DFT (r2SCAN) predicts that the (Fᵢ–Oᵢ) defect complex in 4H-SiC (4H polytype, charge +1, Cs symmetry, atom: the defect's O, with 1 C and 2 Si as neighbours) has a single-atom (Einstein) wavenumber (stiffest axis, with all other atoms held) of 925 cm-1, a single-atom (Einstein) wavenumber (middle axis, with all other atoms held) of 606 cm-1 and a single-atom (Einstein) wavenumber (softest axis, with all other atoms held) of 322 cm-1.

HSE06 at r²SCAN's lattice gives the P_Si defect in quartz (SiO₂) (P3₂21, trigonal) (charge +1, C2 symmetry, atom: the defect's P, with 4 O as neighbours) a single-atom (Einstein) wavenumber (stiffest axis, with all other atoms held) of 790 cm-1.

HSE06 at r²SCAN's lattice gives the (Zn_Si–Liᵢ) defect complex in Si-I (charge -1, C3v symmetry, atom: the defect's Li, with 1 Zn and 9 Si as neighbours) a single-atom (Einstein) wavenumber (stiffest axis, with all other atoms held, 64-site cell, one k-point) of 431 cm-1.

RPBE at r²SCAN's lattice predicts that the (Si_Hf–Zr_Hf) defect complex in polar orthorhombic HfO₂ (Pca2₁, orthorhombic) (charge -2, C1 symmetry, atom: the defect's Si, with 3 O as neighbours) has a single-atom (Einstein) wavenumber (stiffest axis, with all other atoms held) of 394 cm-1.